Simulation summary

| compound | symmetry | system | method | remark | result |
|---|---|---|---|---|---|
| gaseous MoCp(CO)(NO)⁻ | - | doublet, anion of: carbonyl(cyclopentadienyl)(nitrosyl)molybdenum | ωB97X-D3(BJ) | - | Hirshfeld atomic charge of Mo 0.27 e; Hirshfeld fragment charge of Cp -0.41 e; Hirshfeld charge on the CO ligand -0.35 e; Hirshfeld charge on the nitrosyl ligand -0.50 e; Hirshfeld atomic spin population of molybdenum 0.97; integrated spin density on the cyclopentadienyl moiety (Hirshfeld partitioning) 0.14 |
| the gas-phase reaction [PbCl2]2 → 2 PbCl2 | - | - | a collision-limit estimate on r²SCAN-D4//PBE0-D3(BJ) | not checked against measurements | upper limit of log10 k∞ (k∞ in s⁻¹) at 200 °C 4.2; upper limit of log10 k∞ (k∞ in s⁻¹) at 300 °C 6.7; upper limit of log10 k∞ (k∞ in s⁻¹) at 400 °C 8.5 |
| the third intermediate in the aqueous cleavage of the Si-N bond of Si(NH2)3-NHSi(OH)3 (a cluster model of silicon nitride) by HF with H3O⁺ | - | 3 further explicit waters, etchant at 1 mol/L, its parts already together, associative path; at this point: adduct | ωB97M-V/SMD//B3LYP-D4 | - | Wiberg bond index of the Si–N bond to the leaving group 0.70; intrinsic atomic orbital partial charge on the central silicon atom 1.78 e; IAO atomic charge on the departing N atom -1.22 e |
| Al-terminated θ-CuAl2(110) / 4 atomic planes of hcp Ti(0001) / Al-terminated θ-CuAl2(110) junction | - | bottom-to-top order, commensurate at 1:3:1 surface unit cells, ≤3.7% strain, close-packed directions aligned | r2SCAN meta-GGA | an idealized interface | interlayer spacing (between the Ti and the upper CuAl2) 2.05 Å; shortest Ti-Al nearest-neighbor distance between the Ti film and the top CuAl2 2.68 Å; shortest Ti-Cu nearest-neighbor distance between the Ti film and the top CuAl2 2.79 Å |
| SiH2OC(CH3)(CHC(CH3)(O))* on Si-terminated CoSi2(111) | - | - | rev-vdW-DF2 | - | max. C-C bond length (adsorbate) 1.52 Å; maximum C-O bond length within the adsorbate 1.45 Å; O–Si bond distance in the adsorbate 1.66 Å; maximum Si-H bond length within the adsorbate 1.80 Å |
| 4H-SiC | P6_3mc, #186 | scandium atom occupying a silicon lattice site (ScSi), 4H polytype, quasicubic silicon site, -1 charge state, defect density 1 × 10²⁰ cm⁻³, without phonon-electron scattering, orientational average | PBEsol (partly with r²SCAN force constants) + T-matrix and Boltzmann transport | the same calculation in r2SCAN missed its lab check on dopants that give free carriers; the defect's scattering is probably a little low; from a small supercell, whose images affect the defect strongly | k_L (T = 200 K) 344 W m-1 K-1; k_L (T = 400 K) 145 W m-1 K-1; k_L (T = 600 K) 96.6 W m-1 K-1 |
| CH2 adsorbed on Cl-terminated Si(100)-(2×1) with one Cl per dimer atom | - | coverage 0.85 per nm², reacted: its C on 2 Si, inserted into a surface bond, and in the surface 1 Si-Si bond opened | rev-vdW-DF2//r²SCAN+rVV10 | not checked against measurements; other products may be lower | E_ads for reactive adsorption from the gas phase (negative if exothermic) -4.84 eV |
| V_O near the Al2O3/GaN(0001) interface | - | 1.1 Å deep in a-Al2O3 on N-face GaN (000-1), interface 2, 3 Al neighbours | HSE06 hybrid DFT | one site in one model; the defect moves or rebonds away from this site | spin-only total magnetic moment of the supercell, charge state 0 0.00 Bohr magnetons; nearest Al–Al spacing across the vacancy for q = 0 2.98 Å |
| reaction Ga(CF3)(g) + e⁻ → Ga(g) + CF3⁺(g) + 2e⁻ | - | - | r²SCAN-D4//ωB97X-D3(BJ) | not checked against measurements | thermochemical threshold at 0 K 11.70 eV |
| vacancy on the Al sublattice at the Al-terminated (001) facet of D0_22-ordered Al3Ti | - | lowest-energy termination, no surface reconstruction | DFT (PBEsol) | the same calculation in r2SCAN missed its lab check on pure metals' adatoms | hopping barrier 0.24 eV; diffusion activation energy Q = E_f + E_m, stoichiometric crystal at 300 °C 0.96 eV |
| the gas-phase dissociation Ta(NtBu)(NEt2) → Ta(NtBu) + NEt2 | - | - | r²SCAN-D4//ωB97X-D3(BJ) | not checked against measurements | bond strength (BDE, 0 K) 3.75 eV |
| low-cristobalite SiO2(101) carrying 4.9 single silanol (≡Si–OH) sites per nm² | - | etch step (*O)3SnF + HCl(g) → (*O)2SnClF···*OH (HCl adding across the Sn-O back bond; Sn in place of the reacting Si atom), supercell cross-section 1.63 nm² | rev-vdW-DF2//r²SCAN+rVV10 | not checked against measurements | ΔE_ads prior to reaction (< 0 when bound) -0.47 eV; energy change on forming the product from the separated reactants -0.96 eV; reaction energy from separated reactants to product at the most favorable site found -1.13 eV |
| trigonal GaYI | P-3m1, #164 | cell and coordinates from the r²SCAN meta-GGA | r²SCAN with spin–orbit coupling + Boltzmann transport with a constant relaxation time | the same calculation in r2SCAN missed its lab check on Hall coefficients for a constant mean free path; without dispersion, so weakly bound layers or chains may lie too far apart; so anisotropic that a polycrystal's value can lie far from the mean | low-field ordinary Hall constant at 295 K for a field applied along the a direction (positive if hole-like) 46.6 ×10⁻¹⁰ m³/C; ordinary Hall resistivity per unit field ρ_H/B at 295 K for weak B along c (negative for electron-like conduction) -53.4 ×10⁻¹⁰ m³/C; 295 K ordinary Hall coeff. (low field, avg. over directions, − for electrons, + for holes) 13.3 ×10⁻¹⁰ m³/C |
| tetragonal (P42/nmc) ZrO2 with Mg on 6.25% of the cation sites and compensating vacancies on 3.12% of the O sites | - | clamped to the polar phase's (111) plane at -2% biaxial strain, in its own lowest orientation, one quasi-random Zr30Mg2O62 cell | DFT (PBEsol) | not checked against measurements | tr(ε_∞)/3 5.39 |
| non-crystalline Ga-Zn oxide of metal composition Ga:Zn = 1:2 | - | Zn atom (neighbours O at 1.94, 1.95, 1.96 and 1.97 Å; nearest metal Ga at 2.95 Å; 5.21 Å from the defect) at an O vacancy holding one H (charge 0; as H on metal; the missing O was bonded to 1 Ga and 3 Zn; nearest metals Ga at 2.0 Å, Zn at 2.0 Å, Zn at 2.3 Å, Zn at 2.6 Å and Ga at 3.5 Å) | LAK on r²SCAN geometries | not checked against measurements; a learned potential made the glass; the isotropic part lacks core polarization; this form is never the stable one in HSE06 | isotropic part of the ⁶⁷Zn hyperfine interaction 19.2 MHz; ⁶⁷Zn hyperfine principal value (smallest in magnitude) 18.0 MHz; principal value of A(⁶⁷Zn) with the second-largest magnitude 18.2 MHz; ⁶⁷Zn hyperfine tensor eigenvalue of greatest magnitude 21.4 MHz |
| vacant O site in a stack of non-crystalline ZrO2 between TiN(001) contacts with 5.2×10¹⁴ more O atoms per cm² | - | within the amorphous ZrO2 layer, d = 6.0 Å from the electrode's outermost plane, interface 1, 3 Zr neighbours, 8.6×10¹³ cm^-2 | r2SCAN meta-GGA | one site in one model; the defect moves or rebonds away from this site; includes another atom's leaving its site; includes a wider rearrangement of the stack; a lone defect's would differ; not checked against measurements | formation energy with E_F at the electrode Fermi level, relative to O2 molecules 3.99 eV; gettering energy of this site's O into the electrode on an inner N site, the N moving towards the interface or into it (negative if exothermic) 3.79 eV; scavenging energy for moving this site's O into an existing N vacancy in the electrode (negative = favourable) -0.75 eV; O transfer energy from this site to the nearer interface (negative = favourable) 2.84 eV |